chalcopyrite ZnGeAs2 in I-42d was studied in PET-OMAD-S (machine-learned potential), where its incompressibility equals 65 GPa.